With HSE06 hybrid DFT, we obtain for the Al-decorated O vacancy (2 adjacent Hf replaced with 2 Al) in the vicinity of the a-HfO2-on-a-SiO2 interface (depth in a-HfO2 = 1.2 Å, relative to interface 1) (remark: one site in one model; one charge is only metastable; the glass itself may hold the carrier; includes a wider rearrangement of the stack; this method missed its lab check) a thermodynamic charge-state transition energy (+1/0) measured from the valence band top of amorphous HfO2 of -0.70 eV.